| formula | system | theory | remark | result |
|---|---|---|---|---|
| trimethylsilylated amorphous SiO₂ (2.1 OSi(CH3)3 nm⁻², 2.1 OH nm⁻²) | etch step (*O)3Si(OSi(CH3)3) + HF(g) + NH3(g) → (*O)2SiF(OSi(CH3)3) + *OH + NH3(g) (HF breaking the Si-O back bond, with NH3 as the proton's relay), at the Si atom initially coordinated to four O atoms at 1.59, 1.61, 1.65 and 1.65 Å, breaking the 1.61 Å bond, 1.45 nm² supercell | rev-vdW-DF2//r²SCAN+rVV10 | not checked against measurements; one patch of a glass that a learned potential made; one site of one small amorphous model | E_coads (both molecules before reaction, negative when bound) -1.45 eV; relative energy of the separated products (separated reactants = 0) -0.14 eV; energy of reaction for the most favourable site examined, with reactants and products at infinite separation -1.42 eV; reaction energy from separated reactants to adsorbed products -0.78 eV |
| Si₃N₄ (amorphous, surface F: 4.3 nm⁻², surface NH: 4.3 nm⁻²) | etch step (*N)2(*NH)SiF + HF(g) + H2O(g) → (*N)2SiF2···*NH2 + H2O(g) (HF adding across the Si-N back bond (to *NH), with H2O as the proton's relay), reacting Si with initial Si–F 1.59 Å and Si–N 1.69, 1.80 and 1.84 Å, 1.16 nm² supercell | RPBE//r²SCAN+rVV10 | not checked against measurements; one patch of a glass that a learned potential made; one site of one small amorphous model; the surface is metastable, as it has a lower form | E_coads (both molecules before reaction, negative when bound) -0.70 eV |
| Ge(100)-(2×1):Br with one Br per dimer atom | etch step (*Ge)2(*GeBr)GeBr + H2O(g) + H2O(g) → (*Ge)2(*GeBr)Ge(OH) + HBr(g) + H2O(g) (H2O replacing Br, with a second H2O as the proton's relay), cell area 1.28 nm² | HSE06-D3(BJ)//r²SCAN+rVV10 with a CCSD(T) cluster correction | not checked against measurements | E_coads (both molecules before reaction, negative when bound) -0.83 eV; relative energy of the separated products (separated reactants = 0) 0.78 eV; reaction energy from separated reactants to adsorbed products 0.22 eV; E_des (both gaseous products together) 0.56 eV |